Simulation summary

With r2SCAN, we obtain for MgSn8 in I4/mmm an enthalpy of formation of 0.18 eV per atom.
Calculations on SrPdTe in I4_1md with r2SCAN yield an enthalpy of formation of -1.27 eV per atom.